{"compound": "Ga3N2P", "space_group": "Cmc2_1, No. 36", "method": "PBEsol", "m_e* [m_e]": 0.15}
{"compound": "HfGeSi2O8", "space_group": "P3", "method": "r2SCAN", "m_e* [m_e]": 0.61}
{"compound": "In3Se2S", "space_group": "P3m1, No. 156", "method": "MS-PBEl", "m_e* [m_e]": 0.15}
{"compound": "Cd4Mg3S6Se", "space_group": "R3m, No. 160", "method": "r2SCAN", "m_e* [m_e]": 0.22}
{"compound": "HfZr2Se6", "space_group": "P-31c, No. 163", "system": "+2% biaxial strain in the (0001) plane", "method": "r2SCAN+D3(BJ)", "m_e* [m_e]": 0.61}
{"compound": "COSe", "space_group": "R3m", "system": "+4.5% biaxial strain in the (10-10) plane, other dimensions held", "method": "r2SCAN+D3(BJ)", "remark": "doubtful", "m_e* [m_e]": 1.68}
{"compound": "C10H24P2O4", "space_group": "C2/m, No. 12", "system": "-1% uniaxial strain along [001]", "method": "r2SCAN+D3(BJ)", "m_e* [m_e]": 1.99}
{"compound": "C4H4N6S2", "space_group": "C2/c, No. 15", "system": "at 2 GPa", "method": "rVV10", "remark": "doubtful: two programs disagree under rVV10", "m_e* [m_e]": 3.98}
{"compound": "KLiTlAs", "space_group": "R3m, No. 160", "method": "PBEsol", "m_e* [m_e]": 0.30}
{"compound": "Ba2Mg4Si3GeO14", "space_group": "Pm, No. 6", "method": "PBEsol", "m_e* [m_e]": 0.44}
{"compound": "Ga2B2P3Sb", "space_group": "R3m, No. 160", "system": "+1.5% biaxial strain in the (0001) plane", "method": "HSE06", "m_e* [m_e]": 0.23}
{"compound": "B6As5Sb", "space_group": "Pm, No. 6", "system": "-3% biaxial strain in the (100) plane", "method": "HSE06", "m_e* [m_e]": 0.30}
{"compound": "Au4Al4TeSe7", "space_group": "Pm, No. 6", "method": "r2SCAN", "m_e* [m_e]": 0.40}
{"compound": "C6H6N2O4S", "space_group": "Cc, No. 9", "system": "+0.75% shear strain between [001] and [010]", "method": "HSE06+D3", "remark": "doubtful", "m_e* [m_e]": 4.68}
{"compound": "ScGe3O6H3", "space_group": "R3m, No. 160", "method": "r2SCAN", "m_e* [m_e]": 0.86}
{"compound": "InAl2AsSb2", "space_group": "Cm", "method": "r2SCAN", "m_e* [m_e]": 0.09}
{"compound": "Ag2SiSeTe2", "space_group": "Cmc2_1, No. 36", "system": "-0.8% biaxial strain in the (100) plane", "method": "r2SCAN", "m_e* [m_e]": 0.13}
{"compound": "C20H14N4", "space_group": "P-1", "system": "at 6 GPa", "method": "rVV10", "m_e* [m_e]": 1.31}
{"compound": "CuHgAlTe3", "space_group": "Cm, No. 8", "method": "PBEsol+U", "m_e* [m_e]": 0.06}
{"compound": "C5H4F2OS2", "space_group": "C2/c, No. 15", "method": "r2SCAN+rVV10", "m_e* [m_e]": 2.06}
{"compound": "C2N2S3", "space_group": "Pnma, No. 62", "system": "at 2 GPa", "method": "rev-vdW-DF2", "m_e* [m_e]": 0.76}
{"compound": "As2SO2", "space_group": "C2, No. 5", "system": "+3% biaxial strain in the (001) plane", "method": "LMBJ", "m_e* [m_e]": 1.08}
{"compound": "Sc2S3 (scandium(III) sulfide)", "space_group": "Fddd, No. 70", "system": "+2.4% biaxial strain in the (001) plane, other dimensions held", "method": "r2SCAN", "remark": "doubtful", "m_e* [m_e]": 0.54}
{"compound": "C10H10O4Te2", "space_group": "P-1, No. 2", "system": "at 1 GPa", "method": "r2SCAN+D4+SOC", "m_e* [m_e]": 1.36}
{"compound": "Cd6BeS3Te4", "space_group": "R3m, No. 160", "method": "r2SCAN", "m_e* [m_e]": 0.13}
{"compound": "C10H16N2O2", "space_group": "P-1, No. 2", "system": "at 1 GPa", "method": "rVV10", "m_e* [m_e]": 2.20}
{"compound": "open-framework Si (Si24)", "space_group": "Cmcm", "system": "+0.8% uniaxial strain along [001]", "experiment": "unstrained Si (phase not stated): electron mass = 0.19 m_e (light electrons (smaller of two masses))", "method": "GFN1-xTB (tight binding)", "remark": "doubtful: the result may have an error that comes from the set-up or the analysis", "m_e* [m_e]": 0.41}
{"compound": "Mg3Pb4S3Se4", "space_group": "R3m, No. 160", "method": "r2SCAN", "m_e* [m_e]": 0.33}
{"compound": "SrO2 (strontium peroxide)", "space_group": "C2/c, No. 15", "method": "M06-SX", "remark": "doubtful: the differences between the cells may be largely numerical noise or rounding", "m_e* [m_e]": 0.89}
{"compound": "Mn2P2O7", "space_group": "P21/c", "method": "r2SCAN", "m_e* [m_e]": 0.44}
{"compound": "In5GaP5As", "space_group": "P3m1, No. 156", "method": "r2SCAN", "m_e* [m_e]": 0.08}
{"compound": "Si2H2Cl4", "space_group": "P2_1/c, No. 14", "method": "HSE06", "remark": "doubtful", "m_e* [m_e]": 1.68}